Simulation summary

transition state for the protolysis reaction RuF5 + (CH3)3CNH2 → Ru((CH3)3CNH)F4 + HF in the gas phase, quartet (S = 3/2) route
functional: ωB97X-D3(BJ)
forming H–F bond length: 0.99 Å
H–F Mayer bond order (forming bond): 0.78